First-principles data

r²SCAN ΔSCF on r²SCAN+rVV10 geometries gives a surface Zr atom (bonded to 6 O; 1.2 Å below the surface's top heavy atom; one of 4 alike) of hydroxylated monoclinic ZrO2(001), with 7.5 bridging OH per nm² (remark: its lab check passed, but had no case like this; its calibration, in a metal, may not carry over; less sure for a transition metal in a compound) a core-level Zr 3d5/2 binding energy (from the vacuum level, calibrated to one measured line) of 186.58 eV.